formula  space group  theory  mean density of states in a window of roughly ±0.4 eV centred on EF [states/eV per atom]
CaAgO₂  Cmme, No. 67  DFT (PBE)  0.214